Within DFT (LDA), MgCu2Zn10 (P-1) is found to have a density of states within about 0.4 eV of the Fermi level of 0.267 states/eV per atom.
Within BEEF-vdW, the (001) surface of BaNiSi (Cmce) (15.0 Å film) is found to have a work function of 3.96 eV.
A neutral Ba vacancy in Ba2V5O9 (P4/mmm) (32-atom cell) was studied in DFT-r2SCAN, where its density of states within about 0.4 eV of the Fermi level equals 0.363 states/eV per atom.
A neutral K vacancy (site 1 of 2) in K2TlSbCl6 (R3) (30-atom cell, from the pure elements) was studied in PET-OMat-S (machine-learned potential), where its formation energy equals 3.78 eV.
A neutral P vacancy (next to 2 Ga and 2 In) in In2Ga3P4As (Cm) (30-atom cell, from the pure elements) was studied in r2SCAN+rVV10+SOC (remark: doubtful: it includes the strain energy of another functional's geometry), where its formation energy equals 3.31 eV.
Within OFR2, Ta3CN2 (P-6m2) is found to have a density of states within about 0.4 eV of the Fermi level of 0.385 states/eV per atom.
A neutral magnesium-on-cadmium antisite in Mg2CdZnTe4 (R3m) (32-atom cell, from the pure elements) was studied in r2SCAN+SOC (remark: doubtful: it includes the strain energy of another functional's geometry), where its formation energy equals -0.98 eV.
NbCo3Al2 (P4/mmm) was studied in MACE-MPA-0 (machine-learned potential) (remark: without LO-TO splitting), where its highest zone-center phonon frequency equals 346 cm-1.
Within DFT-PBEsol, Sc5Bi4Se (I4/mmm) is found to have a theoretical band gap of 0.00 eV.
Within DFT-HSE06, BaNi2Si (P6_3/mmc) (remark: doubtful: it includes the strain energy of another functional's geometry) is found to have a formation energy of -0.43 eV/atom.
A bismuth-on-lead substitution in Cs2PbCrCl6 (I4/m) (1 in 4) was studied in HISS, where its net spin moment of the cell equals 17 μB and its largest spin moment on one atom equals 3.744 μB.
Within DFT-PBEsol, a copper-on-mercury substitution (site 4 of 4) in Hg4Zn3Te7 (Cm) (1 in 12) is found to have a substitution energy of 0.25 eV.
Within DFT-HSE06, a neutral Gd interstitial in CsGdS2 (R-3m) (28-atom cell) is found to have a theoretical widest gap near the Fermi level of 2.337 eV, a theoretical gap between filled and empty levels of 0.211 eV, a net spin moment of the cell of 59 μB and a largest spin moment on one atom of 7.550 μB.
Within DFT-HSE06, a neutral Li interstitial in elpasolite-type K2LiFeF6 (Fm-3m) (30-atom cell) is found to have a net spin moment of the cell of 14 μB.
A neutral oxygen interstitial defect in Mg3RhCu2 (P-3m1) (36-atom cell, from the pure elements) was studied in SOGGA (remark: doubtful: it includes the strain energy of another functional's geometry), where its formation energy equals -3.03 eV.
Within DFT-HSE06, a lead-on-copper substitution in velikite (Cu2HgSnS4) (1 in 8) (remark: doubtful: it includes the strain energy of another functional's geometry) is found to have a substitution energy of 1.87 eV.
The (010) surface of RuAgO4 (P-1) (9.6 Å film) was studied in DFT-r2SCAN, where its density of states within about 0.2 eV of the Fermi level equals 0.323 states/eV per atom.
ScPt2In (P4/mmm) was studied in PET-MAD-S 1.6 (machine-learned potential) (remark: without LO-TO splitting), where its highest zone-center phonon frequency equals 278 cm-1.
Within DFT-r2SCAN, a neutral titanium-site vacancy in LaTi2Zn9 (C2/m) (36-atom cell, from the pure elements) is found to have a formation energy of 2.39 eV.
A neutral Se vacancy (site 3 of 3) in Hf2Sn2S5Se3 (Pm) (24-atom cell) was studied in r2SCAN+D3(BJ) (remark: doubtful: the moment doesn't fit the electron count, so bands are partly filled on this k-mesh), where its net spin moment of the cell equals 1.333 μB and its largest spin moment on one atom equals 0.156 μB.
Within WC, Cs6BiSbTe6 (R3m) (remark: doubtful: it includes the strain energy of another functional's geometry) is found to have a formation energy of -0.88 eV/atom.
A neutral Se-on-S antisite (site 2 of 7) in TaW3S7Se (Pm) (24-atom cell, from the pure elements) was studied in rVV10, where its formation energy equals 0.63 eV.
Within DFT-r2SCAN, niobium metal (Nb) (Im-3m) is found to have a density of states within about 0.4 eV of the Fermi level of 1.406 states/eV per atom.
Within DFT-r2SCAN, the (110) surface of yttrium hexaboride (YB6) (Pm-3m) (11.5 Å film) is found to have a surface energy of 2.83 J/m2.
Within DFT-PBEsol, Fe2Ni12AlGa (I4/mmm) is found to have a density of 8.807 g/cm³, a mean distance to the nearest neighbour of 2.452 Å, a lattice constant a of 4.965 Å, a lattice constant c of 13.96 Å, a mean distance from Ga to its 12 nearest neighbours of 2.495 Å and a mean distance from Al to its 12 nearest neighbours of 2.495 Å.
Within rev-vdW-DF2, a strontium-on-lead substitution in Rb2ThPbS4 (P2/m) (1 in 4) (remark: doubtful: it includes the strain energy of another functional's geometry) is found to have a substitution energy of -3.30 eV.
A chlorine-on-selenium substitution (site 2 of 4) in a sheet of Hf2ZrTiSe8 (1 in 16) was studied in DFT-r2SCAN, where its theoretical widest gap near the Fermi level equals 0.812 eV and its theoretical gap between filled and empty levels equals 0.000 eV.
The (110) surface of TaIrSi (Pnma) (9.7 Å film) was studied in r2SCAN+SOC, where its density of states within about 0.2 eV of the Fermi level equals 0.539 states/eV per atom.
A 2D sheet of TeSe2 (C2) (1 layer) was studied in r2SCAN+D3(BJ)+SOC, where its mean electron effective mass equals 0.48 m_e.
MgNi4P2 (R-3m) was studied in r2SCAN+rVV10, where its formation energy equals -0.46 eV/atom.
The (110) surface of Zr2NbCN2 (I4/mmm) (9.0 Å film) was studied in DFT-r2SCAN, where its density of states within about 0.2 eV of the Fermi level equals 0.365 states/eV per atom.
Within rVV10, a cadmium-on-aluminum substitution (next to 4 Rh and 4 Ru) in Ru3RhAl4 (P4/mmm) (1 in 16) is found to have a density of states within about 0.4 eV of the Fermi level of 0.661 states/eV per atom.